r²SCAN+rVV10 run on TiMo3Te8 (P-6m2), neutral Te vacancy (site 1 of 4), 36-atom cell finished: average outward displacement of the defect's nearest neighbors = 0.463 Å, largest atomic shift in the host crystal = 1.716 Å
r²SCAN+rVV10 run on monoclinic MoBr₄ (C2/m), neutral missing Br atom (V_Br) (site 1 of 3), 30-atom cell finished: average outward displacement of the defect's nearest neighbors = 0.445 Å, largest atomic shift in the host crystal = 0.541 Å
DFT-r2SCAN run on tetragonal CaNi₄AsP₂ (P4/mmm), neutral P antisite on the As site (P_As), 32-atom cell finished: average outward displacement of the defect's nearest neighbors = -0.087 Å, largest atomic shift in the host crystal = 0.088 Å
DFT-r2SCAN run on monoclinic FePSe (P2₁/c), neutral missing P atom (V_P), 48-atom cell finished: average outward displacement of the defect's nearest neighbors = -0.146 Å, largest atomic shift in the host crystal = 0.506 Å
DFT-r2SCAN run on rhombohedral Sc₃Hf₅N₈ (R-3m), neutral Sc antisite on the Hf site (Sc_Hf) (site 2 of 3), 32-atom cell finished: average outward displacement of the defect's nearest neighbors = 0.014 Å, largest atomic shift in the host crystal = 0.016 Å
DFT-r2SCAN run on trigonal Nb₅MoC₃N₃ (P3m1), neutral missing N atom (V_N) (site 3 of 3), 48-atom cell finished: average outward displacement of the defect's nearest neighbors = 0.001 Å, largest atomic shift in the host crystal = 0.053 Å
DFT-r2SCAN run on triclinic Ag₇Cu (P-1), neutral Cu antisite on the Ag site (Cu_Ag) (site 1 of 4), 24-atom cell finished: average outward displacement of the defect's nearest neighbors = -0.046 Å, largest atomic shift in the host crystal = 0.066 Å
DFT-r2SCAN run on tetragonal MnFe₄Co₂Ni (I4/mmm), neutral missing Mn atom (V_Mn), 32-atom cell finished: average outward displacement of the defect's nearest neighbors = -0.117 Å, largest atomic shift in the host crystal = 0.118 Å